| Formula | Space group | Method | Result |
|---|---|---|---|
| C10H14B2Cl4N2O4Pt | P-1, No. 2 | r2SCAN+rVV10 | average Bader volume per N atom 13.4 Å^3; average Bader volume per H atom 4.2 Å^3; average Bader volume per Pt atom 21.3 Å^3; average Bader volume per B atom 2.0 Å^3; average Bader volume per C atom 10.9 Å^3; average Bader volume per O atom 19.1 Å^3 |
| Rh3Bi2As | Cmc21, No. 36 | r2SCAN meta-GGA | average Bader volume per Rh atom 17.6 Å^3; average Bader volume per Bi atom 22.9 Å^3; average Bader volume per As atom 16.0 Å^3 |
| Rb2TlAgCl6 | P21/c, No. 14 | r2SCAN+rVV10 | average Bader volume per Rb atom 28.3 Å^3; average Bader volume per Tl atom 17.9 Å^3; average Bader volume per Ag atom 17.9 Å^3; average Bader volume per Cl atom 31.1 Å^3 |
| CuInCr4Te8 | F-43m, No. 216 | r2SCAN+rVV10 | average Bader volume per Cu atom 17.9 Å^3; average Bader volume per In atom 23.9 Å^3; average Bader volume per Cr atom 12.3 Å^3; average Bader volume per Te atom 35.3 Å^3 |
| Mg2FeO3 | P-1, No. 2 | r2SCAN+U | average Bader volume per Mg atom 4.5 Å^3; average Bader volume per Fe atom 9.1 Å^3; average Bader volume per O atom 13.2 Å^3 |
| InTi4N3 | P63/mmc, No. 194 | r2SCAN meta-GGA | average Bader volume per In atom 23.8 Å^3; average Bader volume per Ti atom 9.1 Å^3; average Bader volume per N atom 11.5 Å^3 |
| La2Ce3YN6 | C2/m | r2SCAN meta-GGA | average Bader volume per La atom 19.7 Å^3; average Bader volume per Ce atom 18.0 Å^3; average Bader volume per Y atom 14.0 Å^3; average Bader volume per N atom 15.6 Å^3 |
| LaZnGeBr | R-3m, No. 166 | r2SCAN+rVV10 | average Bader volume per La atom 22.8 Å^3; average Bader volume per Zn atom 17.1 Å^3; average Bader volume per Ge atom 26.8 Å^3; average Bader volume per Br atom 39.3 Å^3 |
| DyIrIn | P-62m, No. 189 | r2SCAN meta-GGA | average Bader volume per Dy atom 16.4 Å^3; average Bader volume per Ir atom 27.0 Å^3; average Bader volume per In atom 19.9 Å^3 |
| BaLa2O4 | Cmcm, No. 63 | r2SCAN meta-GGA | average Bader volume per Ba atom 24.2 Å^3; average Bader volume per La atom 19.2 Å^3; average Bader volume per O atom 16.6 Å^3 |
| La2CoIr3P4 | P-4m2, No. 115 | r2SCAN meta-GGA | average Bader volume per La atom 19.1 Å^3; average Bader volume per Co atom 12.6 Å^3; average Bader volume per Ir atom 19.0 Å^3; average Bader volume per P atom 15.1 Å^3 |
| La3MnAl3Ge2 | P-62m | r2SCAN meta-GGA | average Bader volume per La atom 22.9 Å^3; average Bader volume per Mn atom 20.7 Å^3; average Bader volume per Al atom 19.2 Å^3; average Bader volume per Ge atom 29.1 Å^3 |
| SrHBr3 | Pna21, No. 33 | r2SCAN+rVV10 | average Bader volume per Sr atom 19.5 Å^3; average Bader volume per H atom 4.2 Å^3; average Bader volume per Br atom 37.1 Å^3 |
| Pd3CrTe8 | C2/m | r2SCAN+rVV10 | average Bader volume per Pd atom 18.2 Å^3; average Bader volume per Cr atom 12.2 Å^3; average Bader volume per Te atom 29.1 Å^3 |
| Ca3ZnGa | Cmcm, No. 63 | r2SCAN meta-GGA | average Bader volume per Ca atom 17.9 Å^3; average Bader volume per Zn atom 41.3 Å^3; average Bader volume per Ga atom 44.0 Å^3 |
| TbCOB | Cm, No. 8 | r2SCAN meta-GGA | average Bader volume per Ca atom 11.8 Å^3; average Bader volume per Tb atom 14.2 Å^3; average Bader volume per B atom 1.6 Å^3; average Bader volume per O atom 15.7 Å^3 |